Within HSEsol, the (010) face of monoclinic wolframite-type cupric tungstate (film thickness 16.6 Å) (remark: not the ground state) is found to have a largest spin moment on one atom of 0.803 μB.
Within DFT-r2SCAN, the (110) face of tetragonal NiTaO4 [I4_1md] (film thickness 4.6 Å) is found to have a largest spin moment on one atom of 0.918 μB.
Within DFT (LDA), the (11-20) face of trigonal RbGeVCl6 [P312] (film thickness 6.5 Å) is found to have a largest spin moment on one atom of 1.887 μB.
Ti2CrTa3C6 [P-1] was studied in HISS, where its largest spin moment on one atom equals 2.514 μB.
A (010)-oriented slab of Ag3MnF7 (around 11 Å in thickness, indices relative to the ordered structure's axes, outermost Ag exchanged for Cu) was studied in vdW-DF2, where its largest spin moment on one atom equals 3.032 μB.
An ultrathin sheet of monoclinic MnPdO4 [C2/m] (thickness of 2 layers) was studied in r2SCAN+rVV10 (remark: not the ground state), where its largest spin moment on one atom equals 2.709 μB.
Na2Li2IrO4 [C2/m] was studied in DFT-r2SCAN, where its largest spin moment on one atom equals 0.539 μB.
Within HISS, W_Mg in karrooite (magnesium dititanate) [Cmcm] (1 out of 6) (remark: doubtful: differences from other cells or methods may come from unequal k-meshes, smearings or other settings) is found to have a largest spin moment on one atom of 1.040 μB.
Neutral V_Ti (site 1 of 2) in tetragonal SrCaTi2N4 [P4mm] (32-atom supercell) was studied in mBJ, where its largest spin moment on one atom equals 0.658 μB.
Within DFT-r2SCAN, a neutral Cl vacancy (next to 1 Mn) in Cs2CuMnCl6 [I4/mmm] (30-atom cell) is found to have a largest spin moment on one atom of 4.372 μB.
The (10-10) face of hexagonal cesium trichlorovanadate(II) (film thickness 12.4 Å) was studied in DFT-PBEsol (remark: not the ground state; doubtful: differences from other cells or methods may come from unequal k-meshes, smearings or other settings), where its largest spin moment on one atom equals 1.883 μB.
Within DFT-r2SCAN, neutral V_Cs (10-fold site) in tetragonal Cs3PdH5 [P4/mbm] (36-atom supercell) is found to have a largest spin moment on one atom of 0.237 μB.
Ag_Hg (next to 4 Te) in tetragonal Hg4STe3 [P-4m2] (1 out of 16) was studied in Hartree-Fock, where its largest spin moment on one atom equals 0.406 μB.
Within DFT-HSE06, cubic double perovskite barium holmium tantalate is found to have a largest spin moment on one atom of 3.936 μB.
A sheet of AuCoF6 was studied in r2SCAN+rVV10, where its largest spin moment on one atom equals 2.996 μB.
orthorhombic Mn2ZrWO8 [Cmmm] was studied in optB88-vdW (remark: not the ground state), where its largest spin moment on one atom equals 3.561 μB.